DFT results

formula, symmetry, functional, result
Ba2AlSbO6, Fm-3m, r2SCAN, density 6.81 g/cc; atomisation energy per atom 5.43 eV per atom
La2GeTe, R-3m, PBE, atomic volume 32.8 Å³ per atom
F6 Mn1 Zr1, "Imma, orthorhombic", r2SCAN, total magnetic moment per atom 0.00 μB per atom
YRh5, F-43m, PBE, formation energy from the elements -0.18 eV per atom
Cr1 Mn3 O8 Rb1, "R3m, rhombohedral", r²SCAN+rVV10, total magnetic moment per atom 0.00 μB per atom
Ga1 La2 Mn1 O6, "P2₁/c, monoclinic", PBE, density 6.67 g/cc; energy above the convex hull of competing phases 36 meV per atom; atomisation energy per atom 5.99 eV per atom
Ga1 Nb5 Zr2, "P4/mmm, tetragonal", PBE, shear modulus G 25 GPa; modulus of elasticity in tension 71 GPa
Be1 Ca1 O4 Si1, "P-1, triclinic", r2SCAN, density 3.07 g/cc; energy above the convex hull of competing phases 10 meV per atom; atomisation energy per atom 6.32 eV per atom